Calculated properties

Zn2TeS (P-4m2, tetragonal) was studied in DFT (LDA), where its enthalpy of mixing ΔH_mix from the F-43m end members ZnTe and ZnS equals 64.41 meV per atom.